Simulation summary

* (101)-oriented alpha-cristobalite SiO2 with 4.9 Q3 Si-OH surface sites per nm², band of the bend of OH bonded to Si and Zn (one mode per cell) at the reacting site after the step Zn-O-H* + Hf(NMe2)4 → Zn-O-Hf(NMe2)3* + HNMe2 (earlier: ZnMe2 binds at O-H and loses Me as CH4, then H2O replaces the grafted group's Me with OH, releasing CH4), 1.6 nm² supercell: PBEsol (remark: such values missed their lab check in r2SCAN+rVV10; the product may have lower forms) harmonic vibrational wavenumber ν̃ 1045 1/cm
* (10-10) surface of AlN with one NH2 group bonded to each outermost aluminum and one hydrogen atom to each outermost nitrogen, band of the bend of NH bonded to three Al (the 2nd highest in wavenumber of 4 such; one mode per cell) at the reacting site after the step N-H* + HfCl4 → N-HfCl3* + HCl, 0.9 nm² supercell: PBEsol (remark: the product may have lower forms) harmonic vibrational wavenumber ν̃ 998 1/cm
* hydroxylated monoclinic HfO2(-111) slab carrying 2.3 bridging and 2.3 terminal OH groups per square nanometer, band of the Hf-O stretch of OH bonded to two Hf (one mode per cell) at the reacting site after the step O-MoF5* + H2O → O-MoF4(OH)* + HF (earlier: MoF6 binds at O-H and loses F as HF), 1.3 nm² supercell: rev-vdW-DF2 (remark: such values missed their lab check in r2SCAN+rVV10; other bonds also changed, which the equation doesn't show; the product may have lower forms; less sure, as it couples to atoms that were held) harmonic vibrational wavenumber ν̃ 488 1/cm
* (0001) face of beta-Si3N4 carrying 6.0 NH2 sites and 6.0 NH sites per nm², band of the symmetric C-H stretch of CH3 bonded to N (3 modes per cell) at the reacting site before the step N-Hf(NH2)(NMe2)2* + NH3 → N-Hf(NH2)2(NMe2)* + HNMe2 (earlier: Hf(NMe2)4 binds at N-H and loses NMe2 as HNMe2, then NH3 replaces the grafted group's NMe2 with NH2, releasing HNMe2), 1.5 nm² supercell: rev-vdW-DF2 (remark: such values missed their lab check in r2SCAN+rVV10) mean harmonic wavenumber weighted by IR intensity 2825 1/cm
* otherwise H-terminated Si(110), band of the Ge-Si stretch of SiH bonded to two Cl and Ge (one mode per cell) at the reacting site after the step SiH2Cl2(g) → SiHCl2* + H* (at two bonded surface atoms (bare Ge and bare Ge)), 1.3 nm² supercell: rev-vdW-DF2 (remark: the product may have lower forms) harmonic vibrational wavenumber ν̃ 316 1/cm